Computed values

Sr3Mg2Ag2Bi4 (space group P-3m1), +2.4% biaxial strain in the (0001) plane, other dimensions held
functional: PBEsol
E(ε) − E(0): 12.10 meV per atom
average in-plane stress (σ_xx + σ_yy)/2 (tensile > 0): 2.553 GPa

SiC₂N₄ (space group Pn3̄m, No. 224), (001)-plane biaxial strain: +3%
functional: CHGNet 0.3.0 (machine-learned potential)
E(ε) − E(0): -1.818 meV per atom
average in-plane stress (σ_xx + σ_yy)/2 (tensile > 0): -0.435 GPa

Cd₅SnSe₃TeS₂ (space group Cm, No. 8), sheared by +1.5% between the [010] and [100] axes
functional: MACE-MPA-0 (machine-learned potential)
E(ε) − E(0): 0.337 meV per atom
shear stress: 0.289 GPa

Zr₃HfS₈ (space group C2/m, No. 12), sheared by +5.4% between the [010] and [100] axes
functional: r2SCAN+D3(BJ)
E(ε) − E(0): 3.093 meV per atom
shear stress: 0.801 GPa

AgK₂Cs₃Sb₂ (space group R3̄m, No. 166), -3.6% (101̄0) biaxial strain, out-of-plane dimension fixed
functional: MACE-MPA-0 (machine-learned potential)
E(ε) − E(0): 15.30 meV per atom
average in-plane stress (σ_xx + σ_yy)/2 (tensile > 0): -1.699 GPa

ZnGa2Se4 (space group Fd-3m), -1.5% uniaxial strain along [110]
functional: N12
E(ε) − E(0): 1.324 meV per atom
uniaxial normal stress (compression negative): -1.189 GPa

Ni₃PdTi₂ZrP₄ (space group Pm, No. 6), (001)-plane biaxial strain: +3%
functional: CHGNet 0.3.0 (machine-learned potential)
E(ε) − E(0): 8.746 meV per atom
average in-plane stress (σ_xx + σ_yy)/2 (tensile > 0): 3.120 GPa

Al₃Ga₅P₈ (space group Amm2, No. 38), uniaxial strain ε = -3% along [001]
functional: SOGGA
E(ε) − E(0): 5.012 meV per atom
uniaxial normal stress (compression negative): -2.547 GPa

Co7Ag (space group P-6m2), +1.2% uniaxial strain along [11-20]
functional: EAM (force field)
E(ε) − E(0): 0.634 meV per atom
uniaxial normal stress (compression negative): 1.385 GPa

HfIn₂MgO₆ (space group R3̄, No. 148), uniaxial strain ε = -1% along [11̄00]
functional: r²SCAN
E(ε) − E(0): 0.911 meV per atom
uniaxial normal stress (compression negative): -2.158 GPa

Al5Sb3Te3 (space group Pmm2), +1% biaxial strain in the (001) plane
functional: PET-OMat-S+D3(BJ) (machine-learned potential)
E(ε) − E(0): 1.242 meV per atom
average in-plane stress (σ_xx + σ_yy)/2 (tensile > 0): 0.645 GPa

Mg2LaTaO6 (space group R-3), +2% uniaxial strain along [11-20]
functional: N12
E(ε) − E(0): 3.251 meV per atom
uniaxial normal stress (compression negative): 4.418 GPa

A15 Ti3Ir (space group Pm-3n), +2.25% uniaxial strain along [110], other dimensions held
functional: HSE06
E(ε) − E(0): 2.556 meV per atom
uniaxial normal stress (compression negative): 3.272 GPa

FeGaCu₂O₄ (space group P6̄m2, No. 187), sheared by +2.25% between the [11̄00] and [0001] axes
functional: SevenNet-0 (machine-learned potential)
E(ε) − E(0): 0.337 meV per atom
shear stress: 0.420 GPa

YCr2Si2 (space group I4/mmm), -2% biaxial strain in the (001) plane
functional: PET-OMat-S (machine-learned potential)
E(ε) − E(0): 4.561 meV per atom
average in-plane stress (σ_xx + σ_yy)/2 (tensile > 0): -2.387 GPa

Mn₂Ge (space group P6₃/mmc, No. 194), uniaxial strain ε = -1% along [0001]
functional: PET-OMat-S (machine-learned potential)
E(ε) − E(0): 0.800 meV per atom
uniaxial normal stress (compression negative): -2.090 GPa